DFT results

orthorhombic Sn3Si (No. 42) by DFT-r2SCAN → calculated bandgap 0.0 eV
GaAlP2, (11-20) film, about 8 Å thick ({110} on the underlying cubic axes), with N for the outermost P by vdW-DF → calculated bandgap 0.2 eV